formula	space group	system	functional	volume per atom [Å^3/atom]
monoclinic Sr2MgAlIn2	Cm	uniaxial [010] strain of +2.25%	r²SCAN+D3(BJ)	28.6
B2 TiAl	Pm-3m	-	optB86b-vdW	15.9